| compound | space group | method | bulk modulus B [GPa] |
|---|---|---|---|
| ZnAl<sub>2</sub>Ba<sub>12</sub> | I4/m | PET-OMAD-S (machine-learned potential) | 9 |
| TiAuAl | F-43m | DFT (PBEsol) | 130 |